DFT results

Q: What does r²SCAN+rVV10 give for TaC(100) on a LaCuO₂(011̄2) substrate?
A: The shortest nearest-neighbour distance across the interface is 1.89 Å and the interface dipole potential step ΔV is 1.05 eV.

Task: estimate the r²SCAN+rVV10 result for VN(100) on a RbNdSe₂(0001) substrate.
Answer: shortest nearest-neighbour distance across the interface 3.14 Å and interface dipole potential step ΔV 1.62 eV

Q: What does r²SCAN+rVV10 give for NdB₆(111) on a ScAlN₂(100) [wurtzite (11-20)] substrate?
A: The shortest nearest-neighbour distance across the interface is 1.57 Å and the interface dipole potential step ΔV is -0.14 eV.

Q: What does r²SCAN+rVV10 give for ScAl₃(100) on a MgS(100) substrate?
A: The shortest nearest-neighbour distance across the interface is 2.68 Å and the interface dipole potential step ΔV is 0.58 eV.

Task: estimate the r²SCAN+rVV10 result for HfSi(001) on a CaCd₂As₂(0001) substrate.
Answer: shortest nearest-neighbour distance across the interface 2.57 Å and interface dipole potential step ΔV -0.02 eV

Q: What does r²SCAN+rVV10 give for P21/m Ta2Se3(10-1) on Pnma Cd2GeAs4(001)?
A: The shortest nearest-neighbour distance across the interface is 2.94 Å and the interface dipole potential step ΔV is -0.07 eV.

Task: estimate the r²SCAN+rVV10 result for ZrRu(100) on a TiS₃(001) substrate.
Answer: shortest nearest-neighbour distance across the interface 2.46 Å and interface dipole potential step ΔV -0.75 eV

Q: What does r²SCAN+rVV10 give for P4/mbm Nb3B2(100) on F-43m GaSb(110)?
A: The shortest nearest-neighbour distance across the interface is 2.10 Å and the interface dipole potential step ΔV is -0.31 eV.

Q: What does r²SCAN+rVV10 give for LaRh(001) on a PtGeSe(010) substrate?
A: The shortest nearest-neighbour distance across the interface is 2.53 Å and the interface dipole potential step ΔV is -2.25 eV.

Q: What does r²SCAN+rVV10 give for Rh(111) on a ZnSe(111)A substrate?
A: The shortest nearest-neighbour distance across the interface is 2.32 Å and the interface dipole potential step ΔV is -0.21 eV.

Q: What does r²SCAN+rVV10 give for Gd₂BiO₂(101) on an InN(101̄0) substrate?
A: The shortest nearest-neighbour distance across the interface is 2.21 Å and the interface dipole potential step ΔV is -2.11 eV.

Task: estimate the r²SCAN+rVV10 result for hexagonal Co(0001) on a ZnGeO₃(0001) substrate.
Answer: shortest nearest-neighbour distance across the interface 2.55 Å and interface dipole potential step ΔV 0.34 eV